Ru at the Σ5 (210)[001] symmetric tilt grain boundary in fcc Cu, substituting for Cu, 7.0 solute atoms per nm² | DFT-r2SCAN (remark: the functionals differ on the solute's moment) | ruthenium solute magnetic moment 1.27 Bohr magnetons